Computed values

According to B2GP-PLYP-D3(BJ)//ωB97X-D3(BJ), gaseous CrO(OH) (name: hydroxooxochromium) (remark: not checked against measurements; the double hybrid and the other functionals disagree) has an ionisation energy (vertical) of 9.70 eV.
According to B2GP-PLYP-D3(BJ)//ωB97X-D3(BJ), gaseous WCl5(NCO) (name: pentachloro(isocyanato)tungsten) (remark: not checked against measurements) has an ionisation energy (vertical) of 10.94 eV, an AIE of 9.95 eV, a vertical EA of 3.68 eV, an adiabatic electron affinity of 3.92 eV and an anion vertical detachment energy of 4.01 eV.
At the r2SCAN-D4//ωB97X-D3(BJ) level, gaseous CFClI (name: chlorofluoroiodomethyl radical) (remark: not checked against measurements) shows an ionisation energy (vertical) of 8.60 eV, a vertical EA of 0.73 eV, an adiabatic electron affinity of 2.25 eV and an anion vertical detachment energy of 3.17 eV.
At the CCSD(T)//ωB97X-D3(BJ) level, gaseous SiH2(C2H4) (name: (ethylene)dihydridosilicon) (remark: not checked against measurements) shows an ionisation energy (vertical) of 9.33 eV and an AIE of 8.47 eV.
At the r2SCAN-D4//ωB97X-D3(BJ) level, gaseous GaMe2(OEt) (name: ethoxodimethylgallium) (remark: not checked against measurements) shows an ionisation energy (vertical) of 9.07 eV and an AIE of 8.42 eV.
At the PBE0-D3(BJ)//ωB97X-D3(BJ) level, gaseous Rh(dmae) (name: (2-dimethylaminoethoxo)rhodium) (remark: not checked against measurements; a ground state's spin is unsure) shows an ionisation energy (vertical) of 6.32 eV, an AIE of 6.14 eV, an adiabatic electron affinity of 0.50 eV and an anion vertical detachment energy of 0.60 eV.
At the ωB97M-V//ωB97X-D3(BJ) level, gaseous TeO (name: tellurium monoxide) (remark: not checked against measurements) shows an ionisation energy (vertical) of 9.35 eV, an AIE of 9.33 eV, a vertical EA of 1.63 eV and an anion vertical detachment energy of 1.81 eV.
According to PBE0-D3(BJ)//ωB97X-D3(BJ), gaseous NbF2 (name: niobium difluoride) (remark: not checked against measurements) has an ionisation energy (vertical) of 8.29 eV, an AIE of 8.12 eV, a vertical EA of 0.80 eV, an adiabatic electron affinity of 0.82 eV and an anion vertical detachment energy of 0.88 eV.
According to PBE0-D3(BJ)//ωB97X-D3(BJ), gaseous BCl(NEt2) (name: chloro(diethylamido)boron) (remark: not checked against measurements) has an ionisation energy (vertical) of 7.78 eV, an AIE of 6.17 eV, a vertical EA of -0.03 eV, an adiabatic electron affinity of 0.40 eV and an anion vertical detachment energy of 0.99 eV.
According to PBE0-D3(BJ)//ωB97X-D3(BJ), gaseous Te(OH)(OMe) (name: hydroxo(methoxo)tellurium) (remark: not checked against measurements) has an ionisation energy (vertical) of 8.34 eV, an AIE of 8.05 eV, an adiabatic electron affinity of 1.15 eV and an anion vertical detachment energy of 2.60 eV.
At the CCSD(T)//ωB97X-D3(BJ) level, gaseous AlMe2 (name: dimethylaluminium) (remark: not checked against measurements) shows an ionisation energy (vertical) of 7.00 eV, a vertical EA of 0.71 eV, an adiabatic electron affinity of 0.98 eV and an anion vertical detachment energy of 1.20 eV.
According to ωB97M-V//ωB97X-D3(BJ), gaseous ReOCl (name: chlorooxorhenium) (remark: not checked against measurements) has an ionisation energy (vertical) of 9.14 eV, an AIE of 9.10 eV, a vertical EA of 1.80 eV, an adiabatic electron affinity of 2.13 eV and an anion vertical detachment energy of 2.32 eV.